Computed values

LaBO₃ (No. 40) was studied in r²SCAN, where its mean La Bader volume equals 18.8 Å3, its mean B Bader volume equals 1.8 Å3 and its mean O Bader volume equals 16.1 Å3. MgZrPd (P-62m) was studied in r²SCAN, where its E_f equals -0.46 eV per atom. Within r²SCAN, CaAgSF (No. 129) is found to have a bulk elastic modulus of 72 GPa. C7H4Cu2N6 (P212121) was studied in r2SCAN+rVV10, where its mean net atomic charge of Cu from Bader analysis equals 0.73 e, its mean net atomic charge of C from Bader analysis equals 0.41 e, its mean net atomic charge of N from Bader analysis equals -0.78 e and its mean net atomic charge of H from Bader analysis equals 0.09 e.